With PBEsol (partly with r²SCAN force constants) + T-matrix and Boltzmann transport, we obtain for O on C's site in 4H-SiC (space group P63mc) (4H polytype, hexagonal (h) C site, charge +1, 1 unpaired electron, no free-carrier scattering, 1e20 defects/cm³) (remark: the same calculation in r2SCAN missed its lab check on dopants that give free carriers; leaves out scattering by the defect's spin or reorientation; from a small supercell, whose images affect the defect strongly) a mean phonon-defect scattering rate from the mass change alone (2 THz) of 0.0016 ns⁻¹, a mean phonon-defect scattering rate from the mass change alone (3 THz) of 0.0085 ns⁻¹, a mean phonon-defect scattering rate from the mass change alone (4 THz) of 0.028 ns⁻¹, a mean phonon-defect scattering rate from the mass change alone (6 THz) of 0.16 ns⁻¹, a mean phonon-defect scattering rate from the mass change alone (8 THz) of 0.93 ns⁻¹ and a mean phonon-defect scattering rate from the mass change alone (12 THz) of 0.74 ns⁻¹.
With HSE06 (partly with r²SCAN force constants) + T-matrix and Boltzmann transport, we obtain for Au on Ga's site in β-Ga2O3 (space group C2/m) (octahedral Ga site, charge +2, no free-carrier scattering, 1e20 defects/cm³) (remark: the same calculation in r2SCAN missed its lab check on dopants that give free carriers) a mean phonon-defect scattering rate from the mass change alone (1.5 THz) of 2.3 ns⁻¹, a mean phonon-defect scattering rate from the mass change alone (2 THz) of 14 ns⁻¹, a mean phonon-defect scattering rate from the mass change alone (3 THz) of 100 ns⁻¹, a mean phonon-defect scattering rate from the mass change alone (4 THz) of 55 ns⁻¹ and a mean phonon-defect scattering rate from the mass change alone (6 THz) of 28 ns⁻¹.